When Al5PSbAs3 (Cm) is calculated with PET-OMat-S (machine-learned potential), the bulk modulus B0 is 65 GPa.
We ran GGA-PBEsol on a neutral K vacancy in K2TaNbO6 (P4/mmm) (30-atom cell, from the pure elements) and found that its defect formation energy is 4.47 eV.
We ran PET-MAD-S 1.6 (machine-learned potential) on the (11-20) surface plane of CuPt-ordered InGaP2 (4.0 Å thin film) and found that its γ_surf is 0.60 J m⁻².
We ran rev-vdW-DF2 on oxygen on the nitrogen site (site 1 of 2) in BN (P-6m2) (site fraction 1/18) and found that its net μ_spin per cell is 0.999 μ_B and its largest local magnetic moment (spin contribution) is 0.072 μ_B.
We ran HSE03 on the (11-20) surface of AlBN2 (R3m) (5.7 Å film) and found that its calculated energy gap is 3.34 eV.
We ran PBEsol+U on nitrogen on the oxygen site (site 6 of 8) in Hf2ZrTiO8 (Pmm2) (12.5% N-doped) and found that its net μ_spin per cell is 1 μ_B and its largest local magnetic moment (spin contribution) is 0.599 μ_B.
We ran GGA-PBEsol on the (11-20) surface plane of In4NPAs2 (R3m) (8.1 Å thin film) and found that its calculated direct gap Eg,dir is 0.680 eV.
When the (110) surface plane of zinc-blende NbN (F-43m) (8.4 Å thin film) is calculated with GGA-PBE, the work function φ is 4.29 eV. When NbN (phase not stated) is measured, the work function is 3.92 eV.
When a neutral cadmium monovacancy (next to 4 S) in Cd4S3Se (Pmm2) (32-atom supercell, referenced to the pure elements) is calculated with r2SCAN+D4 (remark: doubtful: it includes the strain energy of another functional's geometry), the defect formation energy is 4.62 eV.
We ran LAK on an isolated sheet of CdCl2-type CoCl2 (thickness of 4 layers) and found that its E_vac − E_VBM is 7.02 eV.
When rock-salt YS (Fm-3m) is calculated with GGA-PBEsol, the density of electronic states g(E) within roughly 0.2 eV on either side of the Fermi level is 0.435 states/eV per atom and the average electron speed at the Fermi level is 9.042 10⁵ m/s.
When TaW3S8 (Cm) is calculated with optB86b-vdW (remark: doubtful: it includes the strain energy of another functional's geometry), the formation energy from the elements is -1.03 eV/atom.
When a neutral molybdenum monovacancy (next to 6 S) in WMoS2Te2 (P3m1) (supercell size: 36 atoms) is calculated with PBE+D3(BJ), the average nearest-neighbor outward relaxation at the defect site is 0.185 Å and the largest displacement magnitude among host-lattice atoms is 0.375 Å.
When the (100) surface of Ta2NbAl9 (C2/m) (4.2 Å film) is calculated with WC, the work function φ is 4.06 eV.
We ran PBE+D3(BJ) on arsenic on the selenium site in Mg2SnZn3S3Se3 (P31m) (site fraction 1/9) (remark: doubtful) and found that its net μ_spin per cell is 0.500 μ_B and its largest local magnetic moment (spin contribution) is 0.131 μ_B.
We ran PW91 on the (010) surface plane of SnGe2Te3 (Cm) (8.6 Å thin film) and found that its calculated direct gap Eg,dir is 0.616 eV.
We ran LDA on the (100) surface plane of Ca2Au2Pb (P4/mbm) (11.9 Å thin film) and found that its work function φ is 3.19 eV.
We ran GGA-PBEsol on a neutral aluminum monovacancy in a sheet of AlCl3 (supercell size: 32 atoms) and found that its calculated widest DOS gap near the Fermi level EF is 2.729 eV and its calculated HOMO-LUMO gap is 0.683 eV.
We ran r2SCAN+rVV10 on phosphorus on the selenium site (next to 1 Mo and 2 W) in a sheet of WMoS2Se2 (site fraction 1/12) (remark: doubtful) and found that its work function φ is 6.07 eV.
When the (100) surface plane of HfZrN (Pmn21) (8.1 Å thin film) is calculated with GGA-PBEsol, the work function φ is 3.21 eV.
When a (010) slab of AuCuSn2 (t_film ≈ 11 Å, surface ∥ parent {0001}_hex, In replacing the outermost Sn) is calculated with GGA-PBE, the work function φ is 4.06 eV.
We ran r²SCAN on indium on the tin site (next to 2 Au and 4 Cu) in AuCu3Sn4 (P2/m) (site fraction 1/16) and found that its density of electronic states g(E) within roughly 0.4 eV on either side of the Fermi level is 0.337 states/eV per atom.
We ran GGA-PBEsol on bismuth on the tin site in SnSi3 (P-4m2) (10% Bi-doped) and found that its calculated HOMO-LUMO gap is 0.000 eV.
We ran SevenNet-0 (machine-learned potential) on a neutral oxygen monovacancy (4-fold site) in Hf3TiO8 (I-42m) (24-atom supercell, referenced to the pure elements) and found that its defect formation energy is 5.97 eV.